monoclinic MoTlOCl4 [C2] by r2SCAN50 -> magnetic moment 0.14 μB/atom
orthorhombic MnFe6Al5 [Cmmm], (001) in-plane biaxial strain of -1% by DFT-PBEsol -> magnetic moment 0.37 μB/atom
theophrastite (H2NiO2) by DFT (LDA) -> magnetic moment 0.40 μB/atom
tetragonal Co3Cu5 [P4/mmm] by hybrid DFT (HSE06) -> magnetic moment 0.75 μB/atom
rhombohedral Hf2MnNi3 [R-3m], moments aligned ↑↑↓↓ by DFT-PBEsol -> magnetic moment 0.00 μB/atom
tetragonal W2CoPd4Cu [P4/mmm] by DFT (r2SCAN) -> magnetic moment 0.47 μB/atom
trigonal ordered VPtSe2.5Te1.5 [P3m1], fixed Ta2Pt2Se5Te3 cell by r2SCAN+rVV10 -> magnetic moment 0.21 μB/atom
CrZr2NbN4 [I-4m2], spins alternating (001) planes by DFT-PBEsol -> magnetic moment 0.00 μB/atom